Calculated properties

evGW@r²SCAN predicts that CsYHgBr6 (space group P312, #149) (pressurized to 1 GPa) has a calculated lowest direct bandgap of 4.770 eV.
r²SCANh predicts that CdZnGe2As4 (space group I-4) has a calculated lowest direct bandgap of 0.840 eV.